When MoO2Cl2 on NH-terminated θ-TaN(0001), a complete NH layer occupying the next N sites (adsorbed without dissociation, 1.12/nm²) is calculated with r2SCAN+rVV10 (remark: an idealized termination), the net Bader charge on the adsorbate is -0.52 e, the work function change on adsorption is 1.93 eV and the magnitude of the adsorbate's Hirshfeld spin moment is 0.55 μB.
When the aqueous [Ta(HPO4)(OH)4(H2O)]⁻ ion (octahedral, singlet, ligand bound by 1 phosphoryl O, protonated at phosphoryl O; ligand, in any protonation state: phosphate) is calculated with B3LYP-D4/C-PCM with no outer waters, the O-H bond length of the most positive H is 0.970 Å, the zero-point energy is 271.1 kJ/mol and the coordination number of Ta is 6.